formula, symmetry, system, method, remark, result
pristine Pt(111), -, "dichlorobis(cyclopentadienyl)hafnium adsorbed, A = 1.07 nm² per cell", r2SCAN+rVV10, "a lower, reacted state exists; its electronic state is in doubt", dipole moment change per cell upon adsorption (positive end outward = positive) 0.98 e Å; work-function shift on adsorption -1.66 eV; ZPVE contribution to the adsorption energy -0.01 eV; harmonic adsorption entropy at 250 °C and 1 bar -196 J/(mol K)
sigma-17 [1-10] symmetric tilt boundary on (334) in face-centred cubic Ag, -, -, PBEsol + Landauer transport, the same calculation in r2SCAN missed its lab check; a lower structure may exist; may depend on the cell's size; the boundary changed form in its last relaxation, specific resistance 0.113 fΩ m²; 1 − T̄ (T̄ = mean electron transmission probability) 8.82 %; Landauer conductance per unit area 0.7842 ×10¹⁵ S/m²
V_O near the a-HfO2/a-In3GaZn2O8 interface, -, "1.4 Å into the amorphous HfO2 from interface 2, total charge +1, reaction: H in the O vacancy → the vacancy + H on a nearby anion", HISS, one path at one site in one model; not checked against measurements, "ΔE‡ (forward) 1.43 eV; backward barrier 1.03 eV; reaction energy, ΔE 0.40 eV"
single Co adatom on 1 ML pseudomorphic Nb/Mo(110), -, -, RPBE, the same calculation in r2SCAN+rVV10 missed its lab check on metal adatoms; functionals disagree on its spin; the added element's arrangement is assumed, atomic adsorption energy with respect to the isolated atom (negative means binding) -3.957 eV
monoclinic HfO2, -, "tungsten incorporated on the hafnium sublattice (WHf), charge -1, spin 3/2, about C1 symmetry, nucleus: Hf with 7 O at 2.04 to 2.24 Å, 3.41 Å from the atom with the most spin", HSE06, hardly checked against measurements for such a metal; the isotropic part lacks core polarization, isotropic hyperfine coupling constant of ¹⁷⁷Hf 4.73 MHz; dipolar ¹⁷⁷Hf hyperfine coupling constant T (A∥ = a_iso + 2T) 0.13 MHz
W-doped stepped Rh(211) (one substitutional dopant in the top plane), -, -, BEEF-vdW on rescaled rev-vdW-DF2 geometries, the same calculation in rev-vdW-DF2 missed its lab check on pure metals, "substitutional formation energy E_form (W supplied by solid tungsten, Rh removed to solid rhodium) 0.14 eV; E_seg (vs. equivalent site 4.5 Å deep, negative when this site is preferred) 1.00 eV"
gaseous CoCp(CO)(PH3), -, name: carbonyl(cyclopentadienyl)(phosphine)cobalt, B2GP-PLYP-D3(BJ)//ωB97X-D3(BJ), not checked against measurements; the double hybrid and the other functionals disagree; an electronic state is unsure, vertical ionization potential 7.64 eV
an isolated pair of neutral Rb and Ba atoms, -, "lowest electronic state found, the interaction energy over the bare nuclei's repulsion", scalar-relativistic r2SCAN, not checked against measurements, screening function at an interatomic distance of 3.75 Å -2.97e-06; screening function at an interatomic distance of 4 Å -1.64e-05
the reaction CH3C(CH)CH* → CH3C(C)CH* + H* on Al/Sc-terminated Al3Sc(111), -, -, harmonic transition-state theory on optB88-vdW//rev-vdW-DF2, the same calculation in rev-vdW-DF2 missed its lab check on barriers, "200 °C forward rate constant, log10(k/s⁻¹) -0.8; 300 °C forward rate constant, log10(k/s⁻¹) 1.7; 400 °C forward rate constant, log10(k/s⁻¹) 3.4; log10 of the reverse rate constant in s⁻¹ at 300 °C, per site at unit coverages 4.5"
zero-bias junction of FE Hf0.5Zr0.5O2(001) (Pca2_1) with Ti-terminated TiN(111) on both sides, -, "8 cation planes thick, ordered alloy, rock-salt TiN strained to fit the film, abrupt single-domain model, polarization counted from cubic fluorite, polarized from bottom to top, with one O vacancy between cation planes 4 and 5 from the bottom, on a site that is fourfold in the bulk, one per 79 Å², neutral cell", r2SCAN+rVV10, not checked against measurements; the film became distorted at an interface, "vacancy formation energy E_f (O2 reference at 0 K, no correction) 6.51 eV; Bader electron transfer ΔN (defect → bottom-electrode atoms) -0.02; defect-induced change in total Bader electron population of the top electrode's host atoms -0.01"
low-density amorphous InGaZnO4 (4.75 g/cm³), -, "9 O atoms (those within 4 Å of the defect) at an O vacancy (charge 0; the missing O was bonded to 2 In and 1 Zn; nearest metals In at 1.8 Å, Zn at 2.2 Å, In at 2.5 Å, Ga at 3.3 Å and In at 3.6 Å)", r2SCAN, not checked against measurements; a learned potential made the glass; includes a lasting rearrangement of the glass, initial-state contribution to the mean oxygen 1s binding-energy shift from the same atoms in the absence of the defect 0.11 eV
sinoite (Si2ON2), -, manganese interstitial (Mn_i), r2SCAN, this charge state isn't settled, distance between Mn and its nearest neighbor N in the -3 charge state 2.09 angstrom
one CH4 molecule on free-standing monolayer h-BN with a triangular nine-atom hole (six B and three N) whose 9 rim atoms each carry one H, -, -, rev-vdW-DF2 on r2SCAN+rVV10 geometries, "r2SCAN+rVV10 missed its lab check on the few such cases measured; partly strain, at r2SCAN+rVV10's lattice constant", ΔE (free gas → permeation TS) 0.074 eV; penetration barrier relative to the physisorption minimum 0.242 eV
bare Ru(0001), -, "Al atom (in C2H6Al; bonded to 2 C, and to 3 Ru of the surface) of the adsorbed product of the step AlMe3 → AlMe2* + Me*, coverage 0.99 per nm²", r2SCAN+rVV10, the product may have lower forms, shortest Al–C bond length 1.95 angstrom; longest Al–C bond length 2.21 angstrom; min. Al-Ru bond length (to surface) 2.48 angstrom; max. Al-Ru bond length (adsorbate-substrate) 2.61 angstrom; perpendicular height above the outermost heavy atom of the adsorbate-free substrate 2.0 angstrom
Sr-doped tetragonal (P42/nmc) ZrO2 with Sr on 3.12% of cation sites and compensating vacancies on 1.56% of O sites, -, "coherent with the (111) plane of the polar phase at +1% biaxial strain, in its own most stable orientation, one SQS supercell (Zr31SrO63)", r2SCAN+rVV10, this method missed its lab check, "mean static relative permittivity at constant strain 49.1; static κ normal to the film at fixed strain, fourfold axis about 55° off the film normal 36.1; smallest principal component of the clamped static dielectric tensor 20.8; middle principal static relative permittivity at fixed strain 45.5; largest principal static dielectric constant at fixed strain 81.1"
the gas-phase reaction As(OMe)3 → AsH(OMe)2 + HCHO, -, -, CCSD(T)//PBE0-D3(BJ), not checked against measurements, enthalpy of activation at 298 K (one step) 226.3 kJ/mol
Si at the Ru(0001)/bcc Ta(110) coincidence interface, -, "solute coverage 1 atom per 0.76 nm², 6:5 coincidence cell, 19.5° rotation, Ta strained 0.2% and -1.8%", r2SCAN, "not checked against measurements; an idealized interface, with no sites tried inside the Ta; the conductor would break within itself first", "free-surface segregation energy E_seg (substitutional site in bulk Ru → Ta fracture surface, negative if bound) -0.28 eV"
the gas-phase dissociative ionization e⁻ + AlH3(py) → AlH2(py) + H⁺ + 2 e⁻, -, py: pyridine, ωB97M-V//ωB97X-D3(BJ), not checked against measurements, 0 K thermochemical threshold energy 16.84 eV
the gas-phase dissociation SiI(NMe2)2⁺ → SiI(NMe2) + NMe2⁺, -, -, ωB97M-V//ωB97X-D3(BJ), "not checked against measurements; a ground state's spin is unsure; the ion is taken intact, though it has a lower isomer", dissociation energy D_0 5.05 eV
OH-terminated amorphous Al2O3 (7.2 OH nm⁻²), -, "reaction O-H* + Ru(EtCp)2 → O-Ru(EtCp)* + EtCpH (Ru(EtCp)2 = bis(ethylcyclopentadienyl)ruthenium), 10 Pa gas pressure, 1.11 nm² cell", transition-state theory on ωB97M-V//r2SCAN+rVV10, r2SCAN+rVV10 missed its lab check on sticking probabilities; includes a surface proton's move; one patch of a glass that a learned potential made; the slab has a lower form, "log10(net TOF / s⁻¹) at 150 °C, without competing reactions -15.5; log10(net TOF / s⁻¹) at 250 °C, without competing reactions -12.8; log10(net TOF / s⁻¹) at 350 °C, without competing reactions -11.1; log10(net TOF / s⁻¹) at 450 °C, without competing reactions -9.9"
"initially bare W(110), then modified (added F: 1.2 per nm²)", -, "recoil ejection of F from the surface, kick along the outward normal to the F atom, which has 2 F-W bonds to the surface and is outermost, 0.85 nm² cell at 0 K, one trajectory after a recoil of 5.294 eV", r2SCAN molecular dynamics, the fragment may still share charge with the slab where its flight was stopped, kinetic energy of the fluorine atom's motion normal to the surface at 7.59 fs into the trajectory 4.30 eV; kinetic energy of the fluorine atom's motion normal to the surface at 16.44 fs into the trajectory 2.90 eV; kinetic energy of the fluorine atom's motion normal to the surface at 25.37 fs into the trajectory 2.01 eV; kinetic energy of the fluorine atom's motion normal to the surface at 38.54 fs into the trajectory 1.28 eV; kinetic energy of the fluorine atom's motion normal to the surface at 54.14 fs into the trajectory 1.04 eV
nitrided SiO2 on the polar faces of 4H-SiC, -, Si atom (bonded to 3 O at 1.61 to 1.64 Å and 1 Si at 2.57 Å; 1.3 Å from the defect's centre; 4.9 Å into the amorphous SiO2 from the interface at the Si face (0001) of 4H-SiC) at an O vacancy (charge 0; 4.6 Å into the amorphous SiO2 from the interface at the Si face (0001) of 4H-SiC) in a stack, r2SCAN ΔSCF on HSE06 geometries, atoms' shifts narrowly missed their lab check; one small model of the interface; the frozen core made Si's shifts 12% too large in test molecules, "E_B(Si 2p, with defect) − E_B(Si 2p, same atom without defect) -0.68 eV"
non-crystalline In–Ga–Zn oxide with [In]:[Ga]:[Zn] = 1:1:4, -, "O atom (bonded to 1 Ga and 3 Zn; 3.84 Å from the defect) at an O vacancy (charge 0; the missing O was bonded to 4 Zn; nearest metals Zn at 1.5 Å, Zn at 1.8 Å, Zn at 1.9 Å, Zn at 3.2 Å and Zn at 3.3 Å)", r2SCAN, such values missed their lab check; a learned potential made the glass, C_Q (e²qQ/h) of ¹⁷O -2.62 MHz; EFG asymmetry parameter η 0.65
HfZrO4, P21, "silicon interstitial (Si_i), alloy with an ordered atomic arrangement", HSE06, a lower state may be missing; the host's gap may be too narrow; this method missed its lab check, (4+/2+) thermodynamic transition level above the valence band edge 4.03 eV; (4+/2+) thermodynamic transition level below the conduction band edge 1.71 eV; (2+/0) thermodynamic transition level above the valence band edge 4.32 eV; (2+/0) thermodynamic transition level below the conduction band edge 1.43 eV; (0/2-) thermodynamic transition level above the valence band edge 4.90 eV; (0/2-) thermodynamic transition level below the conduction band edge 0.85 eV
Cl/RuAl(110) with 16.0 Cl atoms nm⁻² adsorbed on the originally clean surface, -, "reaction Cl(g) → Cl(surface), surface area of 1.00 nm² per cell", RPBE//r2SCAN+rVV10, "r2SCAN+rVV10 missed its lab check; a rebuilt layer, which a real surface needn't reach; r2SCAN+rVV10's magnetism here may be an artefact", mean differential reaction energy over the range from zero to this coverage -2.60 eV
bare Cu(100) surface, -, "surface Cu atom (bonded to 8 Cu, and to N of the adsorbate; 0.1 Å above the adsorbate-free surface's top heavy atom) beside intact adsorbed pyridine, at a coverage of 0.99/nm²", r2SCAN+rVV10, -, shortest Cu-Cu bond distance 2.48 angstrom; upper end of the Cu–Cu bond-length range 2.67 angstrom; Cu–N(ads) bond length 2.02 angstrom
perovskite BaTiO3 with 6 Ca for Ba in 8 formula units, -, "one quasi-random cell, stress-free, space group P42mc", r2SCAN+rVV10, not checked against measurements, average Ca bond length 2.503 angstrom; d_min of Ca bonds 2.350 angstrom; Ca effective coordination number 8.1; maximum Ca displacement from the ideal position 0.45 angstrom; average Ba bond length 2.778 angstrom; d_min of Ba bonds 2.580 angstrom
"Si(100)-(2×1), with one H on each dimer atom", -, "etch step (*Si)2(*SiH)Si(OH) + HF(g) → (*Si)2SiF(OH) + *SiH2 (HF breaking the Si-Si dimer bond), 1.18 nm² cell", RPBE//r2SCAN+rVV10, not checked against measurements, initial-state adsorption energy E_ads (negative values indicate binding) -0.19 eV; ΔE from the separated reactants to the product -0.93 eV
MgZn2-type Cu2Cd, -, "(10-10) surface orientation, [-12-10] transport direction, no grain boundaries, purely diffuse surface scattering", r2SCAN + a Boltzmann size-effect model, not checked against measurements; its bulk resistivity comes from a calculation that missed its lab check, thin-film resistivity at 295 K and 5 nm thickness 12.3 μΩ-cm; thin-film resistivity at 295 K and 10 nm thickness 9.65 μΩ-cm; thin-film resistivity at 295 K and 20 nm thickness 8.10 μΩ-cm
Ga-substituted wurtzite Al0.67Sc0.33N (8.33% cation-site substitution), -, "(0001)-oriented film at +3% biaxial strain, single Al28Sc16Ga4N48 special quasirandom structure, monodomain", LDA, not checked against measurements, C11 289 GPa; C12 148 GPa; C13 138 GPa; C33 123 GPa; C44 123 GPa
"polar orthorhombic (space group No. 29) ZrO2 with Y on 6.25% of cation sites, compensating V_O on 1.56% and uncompensated V_O on 1.56% of O sites", -, "unstressed, one Zr30Y2O62 SQS, uniform polarization inversion, SA-type oxygen displacement across the cation planes, Pbcm structure on the path", r2SCAN+rVV10, -, transition-state cell volume normalized per cation site 33.22 Å^3; calculated bandgap energy (at the transition state) 1.11 eV
gas-phase dissociative electron attachment e⁻ + TaEtCl4 → TaCl4 + C2H5⁻, -, -, PBE0-D3(BJ)//ωB97X-D3(BJ), not checked against measurements, 0 K thermochemical threshold energy 2.56 eV